Simulation summary

compound; case; method; remark; S 2p3/2 binding energy (referenced to the vacuum level of the adsorbate-free surface, calibrated to one measured line) [eV]
Ge(100)-(2×1), with one SH and one H on each dimer, and every SH on the same side of the row; "surface S atom (bonded to Ge, and to W of the adsorbate; 0.1 Å above the adsorbate-free surface's top heavy atom) beside the adsorbed product of the step S-H* + WF6 → S-WF5* + HF, coverage 0.78 per nm²"; HSE06 ΔSCF on r²SCAN+rVV10 geometries; "its lab check passed, but had no case like this; the product may have lower forms; less sure, as electrons probably drifted into a level that the hole pulls down"; 167.04